Pr2Pd2In [P4/mbm], (110) surface, ending in half a plane of In over Pr
functional: r²SCAN
surface energy γ: 1.2 J/m2

BaHo2PdO5 [P4/mbm], (110) surface, ending in half a plane of Ba2O2 over Ho
functional: r²SCAN
surface energy γ: 1.5 J/m2

F$_{2}$Zn(001) [Pbcn, No. 60], top layer F, then Zn
functional: r²SCAN
surface energy γ: 0.7 J/m2

La2W2Si2C [C2/m], (20-1) surface, ending in half a plane of C over La
functional: r²SCAN
surface energy γ: 1.7 J/m2

chalcopyrite As$_{2}$BeSn(101), top layer half a layer of As, then Sn
functional: r²SCAN
surface energy γ: 1.0 J/m2

wolframite-type FeNbO$_{4}$(010), top layer 2 O, then Fe
functional: r2SCAN+U
surface energy γ: 0.9 J/m2

C$_{8}$H$_{4}$N$_{4}$O$_{2}$Pb(001) [C222$_{1}$, No. 20], top layer 2 H, then O
functional: r2SCAN+rVV10
surface energy γ: 0.2 J/m2

AgS$_{2}$Y(100) [Pnma, No. 62], top layer S, then Y
functional: r²SCAN
surface energy γ: 0.6 J/m2

B$_{18}$Ba$_{2}$La(113) [P4/mmm, No. 123], top layer 9 B, then Ba$_{2}$La
functional: r²SCAN
surface energy γ: 1.9 J/m2

Mn3Ta2S8 [Pbam], (010) surface, ending in S over Mn and S
functional: r²SCAN
surface energy γ: 0.3 J/m2

BiInS3 [P21/m], (001) surface, ending in S over Bi
functional: r2SCAN+rVV10
surface energy γ: 0.4 J/m2

YZn$_{12}$(110) [I4/mmm, No. 139], top layer half a layer of Zn, then 2 Zn and 2 Zn
functional: r²SCAN
surface energy γ: 1.3 J/m2